Calculated properties

| Compound | Space group | System | Functional | Remark | Result |
|---|---|---|---|---|---|
| hexagonal lanthana | - | Mn_La, total magnetic moment 4 μB for q = 0 and 5 μB for q = -1 | r2SCAN + one-dimensional multiphonon theory with HSE06 coupling | the carrier changes its orbital on the way; one vibration describes it poorly; the host also self-traps holes; from an extrapolated curve; near or past the s-wave limit, so it only shows fast capture; depends on where the coupling is taken; such values missed their lab check badly, and real capture can be far faster | direct NMP hole capture cross section, 300 K, charge state -1 2.2e-13 cm² |
| zinc-blende ZnS(110), with one H2S for each top Zn, a third of them split into SH and H | - | surface S atom (bonded to 3 Zn; accepting an H bond from S; 1.9 Å below the surface's top heavy atom; one of 4 alike) | r2SCAN+rVV10 | the surface is metastable, as it has a lower form | shortest S–Zn bond length 2.26 Å; d_max(S–Zn) 2.30 Å; H···acceptor distance of the hydrogen bond accepted from S 2.38 Å |
| neutral Cl atom interacting with a neutral Sr atom in vacuum | - | lowest electronic state found, interaction energy divided by the bare nuclear Coulomb repulsion | scalar-relativistic r2SCAN | not checked against measurements | interatomic screening function at 1.1 Å separation 0.0102; interatomic screening function at 1.2 Å separation 0.00755; interatomic screening function at 1.3 Å separation 0.00562; interatomic screening function at 1.4 Å separation 0.00414; interatomic screening function at 1.5 Å separation 0.00291; interatomic screening function at 1.6 Å separation 0.00193 |
| the aqueous equilibrium C2H2O4 ⇌ C2HO4⁻ + H⁺ | - | ligand, in any protonation state: oxalate | ωB97M-V/C-PCM//B3LYP-D4 with no outer waters and a literature proton hydration energy | the same calculation in ωB97M-V/SMD missed its lab check | dissociation constant (pKa, 25 °C) -1.1 |
| wurtzite Al0.75Sc0.25N doped with 4.17% Lu on the cation sites | - | zero pressure, one Al34Sc12Lu2N48 SQS, single-domain state | HSE | not checked against measurements | elastic constant C11 319 GPa; elastic constant C12 146 GPa; elastic constant C13 130 GPa; elastic constant C33 236 GPa; elastic constant C44 104 GPa |
| tungsten mononitride | #221 | bound H–vacancy pair, with the vacancy on the N site,, H coordination: 4 W, incl. E_f(V_N) vs. elemental N, H source: H2 gas | PBEsol on rescaled r2SCAN geometries | not checked against measurements | solution energy E_sol excluding zero-point energy 2.13 eV; energy of dissolution (r2SCAN ZPVE included) 2.17 eV |
| monoclinic hafnia | #14 | N_O, O site in a shell of 3 Hf, mean radius 2.08 Å, charge states +2 and +1 with net moments of 1 μB and 0 μB respectively, the +1 state being metastable | r²SCAN | it has rearranged away from the named sites; one charge is never the lowest (negative U); the host also self-traps holes; such energies were too low in their lab check | vertical photoionization energy for hole emission from charge state +2 2.56 eV |
| hydrogen-terminated silicon (100)-(2×1) with one hydrogen atom at each end of every dimer | - | band of the wag of CH2 bonded to C and N (mixed with the umbrella of CH3 bonded to C; one mode per cell) at the reacting site after the step Si-H* + Hf(NEtMe)4 → Si-NEtMe* + HfH(NEtMe)3, supercell cross-section 1.2 nm² | GGA-PBEsol | not checked against measurements; the product may have lower forms | IR intensity per cell with the field normal to the surface 1.5 km/mol |
| a-In-Ga-O (cation ratio In:Ga = 1:1) | - | O atom (bonded to 2 In and 1 Ga; 2.85 Å from the defect) at an O vacancy (charge +2; the missing O was bonded to 2 In and 1 Ga; nearest metals In at 2.2 Å, In at 2.4 Å, Ga at 2.8 Å, Ga at 3.1 Å and Ga at 3.4 Å) | HSE06 on r2SCAN geometries | such values missed their lab check; a learned potential made the glass; includes a lasting rearrangement of the glass | ¹⁷O C_Q 4.26 MHz |
| amorphous SiO2 with one OH group to six Si (modelled as Si36O75H6) | - | one CO molecule, at one cell's bottleneck, centred 2.33 Å from the nearest atom of the undisturbed glass, closest contact C to O 2.58 Å, at the transition state | r2SCAN+rVV10 | the glass is a bond-switching model; what the saddle joins is unconfirmed | harmonic vibrational frequency of the guest's highest mode with the glass atoms frozen 2160 1/cm; 2nd highest harmonic frequency of the guest (host atoms fixed) 310 1/cm; harmonic vibrational frequency of the guest's 3rd highest mode with the glass atoms frozen 240 1/cm; harmonic wavenumber ν̃ of the 4th highest guest mode in a rigid glass matrix 160 1/cm; harmonic wavenumber ν̃ of the 5th highest guest mode in a rigid glass matrix 90 1/cm |
| SiCl3⁻ formation through loss of neutral SiH3O in DEA to gaseous SiCl3(OSiH3) | - | - | CCSD(T)//ωB97X-D3(BJ) | not checked against measurements | E_th (thermochemical, 0 K) 2.99 eV |
| wurtzite zinc(II) oxide | #186 | N_i, total magnetic moment 0 μB for q = +3 and 1 μB for q = +2 | r²SCAN | the same atoms are lower as another defect; a lower electronic state was found; one charge is never the lowest (negative U); one charge would lose its carrier to a band; such values missed their lab check | Franck–Condon energy E_FC in final charge state +3, from the ground-state geometry of initial charge state +2 0.99 eV; mean number of phonons emitted (Huang–Rhys factor) on relaxing in charge state +3 from the charge +2 geometry 39; effective phonon frequency ħΩ for charge state +3 in the +3/+2 configuration coordinate diagram 22 meV; effective phonon frequency ħΩ for charge state +2 in the +3/+2 configuration coordinate diagram 23 meV |
| one Co atom on free-standing graphene with a six-atom hole (one ring) whose 6 rim atoms each carry one F | - | - | HSE06+rVV10 on r2SCAN+rVV10 geometries | the same calculation in r2SCAN+rVV10 missed its lab check | transition-state energy relative to the isolated atom, for passage through the sheet 0.36 eV; E_TS for penetration vs. adatom on the pristine sheet 0.63 eV |
| amorphous phase of In-Ga-Zn-O with 1:3:6 cation stoichiometry | - | O atom (bonded to 1 Ga and 3 Zn; 3.05 Å from the defect) at interstitial H (charge -1; as H on metal; nearest metals Ga at 1.6 Å, In at 2.4 Å, Zn at 2.9 Å, Ga at 2.9 Å and Ga at 3.0 Å) | r²SCAN | not checked against measurements; a learned potential made the glass; usually not the lowest form at this charge; without the cell's charged background, about 0.2 eV higher per unit of positive charge; with the core hole its sign may differ | initial-state O 1s core-level binding energy shift relative to the O average in the defect-free film 0.37 eV; initial-state contribution to the O 1s binding energy shift, referenced to the same atom with no defect present 0.01 eV |
| the reaction SiCl2N(CH3)2* → N(CH3)2* + SiCl2* on Si-terminated C54-TiSi2(111) | - | - | RPBE//rev-vdW-DF2 | not checked against measurements | ΔE_rxn (species adsorbed separately) 0.41 eV |
| 2H-tungsten diselenide | - | Ni_W | DD-RSH-CAM | this method missed its lab check | q_min (lowest stable charge state) -2 e |
| Mo(C6H6)2 on the bare Cu2O(111) surface | - | coverage 0.81 per nm², reacted: split into MoC6H6O (with O from the surface, on O) and C6H6 (on Cu), 6 Mo-C bonds opened | ωB97M-V//r2SCAN+rVV10 | not checked against measurements; other products may be lower | ΔE_ads, reactive, from the gas phase (exothermic < 0) -2.14 eV |
| interstitial O in amorphous In-Ga-Zn oxide (In:Ga:Zn = 2:1:2) | - | at a site where it rests at charge 0 as a peroxide ion, with O bonded to Ga at 1.93 Å, In at 2.32 Å, In at 2.50 Å, and O bonded to Ga at 1.99 Å, Zn at 2.05 Å, Fermi level at the conduction band minimum, against ½O2 | HISS | a learned potential made the glass; not checked against measurements, and a related check on crystals missed; one site in one model; includes a lasting rearrangement of the glass | defect formation energy E^f[X^q] for q = -2 -1.37 eV |
| ferroelectric orthorhombic zirconium dioxide | - | C_i, chemical potentials referenced to the elemental phases | HSE | a lower state may be missing; not checked against measurements | formation energy at the VBM for charge state -2 13.06 eV |
| methyl-terminated OSG (SiCOH) with Me/Si ≈ 0.67 (Si27C18O45H54 cell) | - | one NH3 molecule, most stable site in a single supercell, center 2.11 Å from the nearest unperturbed host atom, shortest guest–host distance d(H–H) = 2.22 Å | PBE0-D3(BJ) on r2SCAN+rVV10 geometries | not checked against measurements; the glass is a bond-switching model | ΔE_sol (free gas → dissolved state, negative if exothermic) -0.32 eV |
| pristine W(110) | - | inhibitor layer of acetic acid (bound by AcOH → C2H3O2* + ½ H2), simulation cell cross-section 1.48 nm² | RPBE//r2SCAN+rVV10 | r2SCAN+rVV10 missed its lab check on layers' densities and losses | saturation density of molecules, until sites are exhausted or further molecules bind over 1.6 eV more weakly than the first 6.7 molecules per nm² |
| amorphous SiO2 (densified) | - | one Kr atom, most stable site in a single supercell, center 2.95 Å from the nearest unperturbed host atom, shortest guest–host distance d(Kr–O) = 3.03 Å | rev-vdW-DF2 on r2SCAN+rVV10 geometries | not checked against measurements; the glass is a bond-switching model | ΔE_sol (free gas → dissolved state, negative if exothermic) 0.08 eV |
| gas-phase reaction SbEt3 + NH3 → SbEt2(NH2) + C2H6 | - | - | CCSD(T)//PBE0-D3(BJ) | not checked against measurements | reaction enthalpy change, ΔH_rxn (298 K) -12.5 kJ mol⁻¹ |
| La,Ce-codoped polar orthorhombic (Pca2_1) HfO2 with La on 12.5% and Ce on 6.25% of the cation sites and compensating vacancies on 3.12% of the O sites | - | zero stress, single Hf26La4Ce2O62 SQS, single domain, axis 1 ∥ long axis, axis 3 ∥ P (fluorite reference) | r²SCAN | not checked against measurements; the polar phase is strongly distorted | elastic constant C11 313 GPa; elastic constant C22 369 GPa; elastic constant C33 367 GPa; elastic constant C23 133 GPa; elastic constant C13 103 GPa; elastic constant C12 120 GPa |